LaF3(0001), ligand transfer F* + AlCl2(CH3) → Cl* + AlFCl(CH3), which hands Cl to a top La atom (originally bonded to 9 F), 1.33 nm² cell | r2SCAN+rVV10 (remark: other bonds change too) | Bader charge of the reacting La atom at the transition state 2.37 e | Bader charge of the reacting F atom at the transition state -0.88 e | Bader charge of the reacting Al atom at the transition state 2.48 e | Bader charge of the reacting Cl atom at the transition state -0.78 e